Simulation summary

Formula; Symmetry; System; experimental value; Functional; Remark; Result
AlB2-type VB2; P6/mmm; neutral B vacancy, 24-atom cell, B-rich; -; DFT (PBEsol); -; defect formation enthalpy ΔH_f 0.99 eV
Co2PdNi5; R3m; -; -; DFT (r2SCAN); -; cell volume per atom 11.2 Å³ per atom
Mg2 O4 Si1; Cmc2_1; Co_Mg center (6-fold site), doped with 12.5% cobalt; -; DFT (PBEsol); -; calculated HOMO-LUMO gap 0.291 eV
Al5 Sb3 Te3; Pmm2; V_Al^{0} center (next to 4 Sb), pure-element reservoirs, 44-atom supercell; -; MACE-MPA-0+D3(BJ) (machine-learned potential); -; defect formation enthalpy ΔH_f 1.55 eV
Ge1 Si2 Sn3; Cm; In_Sn center (site 2 of 6), substitution level 1/18; -; hybrid DFT (HSE06); -; "calculated largest eigenvalue gap in the neighborhood of the Fermi level 0.550 eV; calculated HOMO-LUMO gap 0.000 eV"
C15 TaCo2; -; Ru_Co center, substitution level 1/16; -; hybrid DFT (HSE06); doubtful: the cells may be in different spin or electronic states, so their differences needn't come from the stated change; substitution energy E_sub -1.54 eV
Np1 O1 Se1 (100); P4/nmm; 9.5 Å thick; -; DFT (PBEsol); doubtful; "DOS near E_F (about ±0.2 eV) 1.994 states/eV per atom; spin polarisation in the vicinity of the Fermi level 100 %"
Be1 Br4 Cu2; I-42m; Te_Br center, substitution level 1/20; -; DFT (r2SCAN); -; "calculated largest eigenvalue gap in the neighborhood of the Fermi level 2.001 eV; calculated HOMO-LUMO gap 0.231 eV"
Mo4 Ta5 (101); I4/mmm; 12.1 Å thick; -; hybrid DFT (HSE06); -; calculated electronic band gap 0.00 eV
Cs1 Cu2 K3 P2; Pm; V_K^{0} center (next to 2 Cs, 4 Cu, 5 K and 4 P), cell size N_atoms = 32; -; r2SCAN+D4; -; "calculated largest eigenvalue gap in the neighborhood of the Fermi level 1.065 eV; calculated HOMO-LUMO gap 0.000 eV"
double perovskite Ba2LuIrO6; -; V_O^{0} center, cell size N_atoms = 30; -; DFT (r2SCAN); -; "DOS near E_F (about ±0.4 eV) 0.285 states/eV per atom; spin polarisation in the vicinity of the Fermi level -86.94 %; total spin moment m_s of the cell 6 μB; maximum atom-resolved spin moment 1.101 μB"
Zr4Ru; I4/m; neutral Ru vacancy, 25-atom cell, Ru-rich; -; PET-OMat-S (machine-learned potential); -; defect formation enthalpy ΔH_f 2.05 eV
TiAgCuAl; P4mm; neutral Cu-on-Ti antisite, 32-atom cell, from the pure elements; -; MACE-MPA-0 (machine-learned potential); -; defect formation enthalpy ΔH_f 0.81 eV
chalcopyrite ZnSiAs2; I-42d; Nb_Zn center, doped with 25% niobium; undoped ZnSiAs2 (chalcopyrite, I-42d): band gap = 1.7 eV (298 K); WC+SOC; -; "calculated largest eigenvalue gap in the neighborhood of the Fermi level 0.359 eV; calculated HOMO-LUMO gap 0.000 eV"
In1 Pd1 Sr1 (001); Pnma; 12.7 Å thick; -; DFT (r2SCAN); -; surface energy 0.89 J/m²
Bi1 Cl6 Cs1 Mn1 (11-20); P312; 3.4 Å thick; -; hybrid DFT (HSE06); -; CBM depth below vacuum 3.65 eV
Ru1 Ta2 (001); I4/mmm; 4.8 Å thick; -; HISS+SOC; -; calculated electronic band gap 0.00 eV
W2Pt4Ni3; C2/m; -; -; hybrid DFT (HSE06); doubtful: it includes the strain energy of another functional's geometry; formation energy per atom -0.25 eV atom⁻¹
Hf1 Si8 Ti2 Zr1; Pmm2; V_Ti^{0} center (site 1 of 2), pure-element reservoirs, 48-atom supercell; -; hybrid DFT (HSE06); doubtful: it includes the strain energy of another functional's geometry; defect formation enthalpy ΔH_f 3.20 eV
Sc3TiIr4; P4/mmm; -; -; DFT (r2SCAN); -; "unit-cell edge length a 3.109 angstrom; unit-cell parameter c 13.42 angstrom; theoretical density 12.18 g/cm^3; nearest-neighbor distance averaged over all atoms 2.724 angstrom; closest atom–atom distance 2.668 angstrom"
Ag3 Cu2; I4/mmm; Li_Cu center, substitution level 1/10; -; hybrid DFT (HSE06); doubtful; DOS near E_F (about ±0.4 eV) 0.202 states/eV per atom
Ag2 Ca1 Ni3; Cmmm; -; -; DFT (PBEsol); -; cell volume per atom 15.6 Å³ per atom
Au3 Ca1 Sn3 (010); P2_1/m; 7.0 Å thick; -; DFT-LDA; doubtful: it includes the strain energy of another functional's geometry; surface energy 0.84 J/m²
Ga1 O4 V1; Cmcm; Ti_V center, substitution level 1/6; -; HSE12s; -; "calculated largest eigenvalue gap in the neighborhood of the Fermi level 3.891 eV; calculated HOMO-LUMO gap 0.342 eV; total spin moment m_s of the cell 1 μB; maximum atom-resolved spin moment 0.434 μB"
Hf1 O4 W1 (110); I4_1md; 7.2 Å thick; -; DFT (PBEsol); -; IP 4.26 eV
spinel ZnGa2O4; Fd-3m; Se substituting for Zn, 1 in 4; -; PBEsol+D3(BJ); doubtful; calculated largest eigenvalue gap in the neighborhood of the Fermi level 0.837 eV
ordered GaP0.375As0.625; P2; V_P^{0} center (site 2 of 2), cell size N_atoms = 32; -; hybrid DFT (HSE06); -; "calculated largest eigenvalue gap in the neighborhood of the Fermi level 0.307 eV; calculated HOMO-LUMO gap 0.000 eV"
As2 Cu1 Dy1; P4/nmm; -; -; DFT (r2SCAN); doubtful; DOS near E_F (about ±0.2 eV) 0.626 states/eV per atom
Mo1 Sb4 V1; Cm; -; -; r2SCAN+SOC; -; DOS near E_F (about ±0.4 eV) 0.481 states/eV per atom
La2RuPd; Fm-3m; (110) surface, 7.5 Å film; -; DFT (r2SCAN); -; "nearest-neighbor distance averaged over all atoms 2.976 angstrom; slab thickness d between the centres of the outermost atoms 5.140 angstrom; closest atom–atom distance 2.771 angstrom"
Nb4AuAlC2; P-6m2; -; -; PET-OMat-S (machine-learned potential); without LO-TO splitting; highest optical phonon frequency at Γ 637 cm-1
Mg1 Se4 V2 (010); C2/m; 8.5 Å thick; -; DFT (PBEsol); -; DOS near E_F (about ±0.2 eV) 0.572 states/eV per atom